- cubic dysprosium oxide, As dopant on an O site: DD-RSH-CAM shortest As–O separation, defect charge +7 1.70 Å, off-center displacement of As (charge state +7) 2.25 Å